First-principles data

1. α-cristobalite SiO2(101) slab bearing 4.9 single silanols (≡Si-OH) per square nanometer of surface, band of the rock of CH3 bonded to Si (mixed with the antisymmetric Si-C stretch of CH3 bonded to Si; the 2nd highest in wavenumber of 3 such; 2 modes per cell) at the reacting site before the step O-SiMe3* + SiH2(NEt2)2 → O-SiH2(NEt2)* + SiMe3(NEt2) (earlier: SiMe3(NMe2) binds at O-H and loses NMe2 as HNMe2), 1.6 nm² cell: PBEsol (remark: such values missed their lab check in r2SCAN+rVV10) harmonic vibrational frequency (intensity-weighted average) 739 1/cm
2. ferroelectric orthorhombic hafnium oxide, Sc–N complex (Sc_Hf–N_O), charge +2, at a 3-fold site of O, C1 symmetry, local vibrational mode: the only one: PBEsol at r²SCAN's lattice (remark: its lab check passed, but had no case like this) harmonic vibrational frequency 934 1/cm
3. pristine Mo(110) slab, band of the rock of CH3 bonded to Al (the lower in wavenumber of 2 such; one mode per cell) at the reacting site after the step AlMe3 → AlMe2* + Me*, 1.1 nm² cell: rev-vdW-DF2 (remark: such values missed their lab check in r2SCAN+rVV10; the product may have lower forms) harmonic frequency 599 1/cm
4. wurtzite gallium nitride (P6_3mc), N–P complex (N_i–P_N), charge 0, Cs symmetry, local vibrational mode: the highest of 4, shared by the defect's N and P: HSE06 at r²SCAN's lattice harmonic vibrational frequency 1043 1/cm